DFT results

LDA run on tungsten(IV) sulfide, atomically thin sheet finished: heat of formation = -0.98 eV per atom
PBEsol run on ordered Hf1.5Zr1.5CN in R-3, superlattice with a 2 + 2 repeat finished: heat of formation = -1.16 eV per atom
LDA run on C1 Hf1 Mo1 N1 in P3m1, superlattice with a 3 + 3 repeat (remark: doubtful: it includes the strain energy of another functional's geometry) finished: heat of formation = -0.66 eV per atom
PBE run on ordered Sc0.5Al0.5BN2 in P3m1, superlattice with a 2 + 2 repeat (remark: doubtful: it includes the strain energy of another functional's geometry) finished: heat of formation = -0.98 eV per atom